Calculated properties

Compound; Space group; Case; Functional; Remark; Top optical phonon [cm-1]
Hg4SnSe2Te3; Imm2; -; PET-OMAD-S (machine-learned potential); without LO-TO splitting; 143
CoAu2In2; P3m1; -; PET-OMat-S (machine-learned potential); without LO-TO splitting; 174
BaGd2Se3; P-3m1; -; r²SCAN; "not the ground state; without LO-TO splitting"; 177
FeVO4; C2/m; -; GGA-PBEsol; "not the ground state; doubtful; without LO-TO splitting"; 879
Hf3FeNi2; P4/mmm; -; PET-OMat-S (machine-learned potential); without LO-TO splitting; 188
Y3Sc2Al2N7; I4/mmm; -; PET-OMat-S+D3(BJ) (machine-learned potential); without LO-TO splitting; 809
C6H2F4O2; P21/c; +3% biaxial strain in the (010) plane; r²SCAN+D3(BJ); "doubtful; without LO-TO splitting"; 3495
TiNiSi3; Cmmm; -; GGA-PBEsol; without LO-TO splitting; 543
Sr2Sb2O7; Cmcm; -; MACE-MPA-0+D3(BJ) (machine-learned potential); without LO-TO splitting; 742
TiSiSe; P4/nmm; -; r²SCAN; "doubtful: it relaxed to a cell whose proportions differ from the given one's by over 8%; without LO-TO splitting"; 425
Ag2SnSe2Te; Cmc2_1; -; MACE-MPA-0 (machine-learned potential); without LO-TO splitting; 204
Pd3IrGe4; C2/m; -; GGA-PBEsol; without LO-TO splitting; 236
V2CrCo9; P4/mmm; -; MACE-MPA-0 (machine-learned potential); without LO-TO splitting; 270
Mn3SnN; Cmcm; -; GGA-PBEsol; without LO-TO splitting; 556
TaW5Mo4; P4/mmm; -; EAM (force field); without LO-TO splitting; 239
C5FeS5; C2/c; -; rVV10; without LO-TO splitting; 1371
Pb2ZnSnTe4; P2/m; -; SevenNet-l3i5 (machine-learned potential); without LO-TO splitting; 118
ZrFe2Sn; Fm-3m; -; GGA-PBEsol; without LO-TO splitting; 244
Ga4N2AsSb; Pmm2; -; HSE; without LO-TO splitting; 652
Hf3CuCo2; P-3m1; -; PET-OMat-S (machine-learned potential); without LO-TO splitting; 160
ZnMgSe2; Pmc2_1; -; PET-OMAD-S (machine-learned potential); without LO-TO splitting; 287
Sc3Se2S2; C2/m; -; MACE-MPA-0 (machine-learned potential); without LO-TO splitting; 294
Co4Pt5Zn; P4/mmm; -; PET-OMat-S (machine-learned potential); without LO-TO splitting; 237
BaAl2Sn2O8; P-3; -; GGA-PBEsol; without LO-TO splitting; 984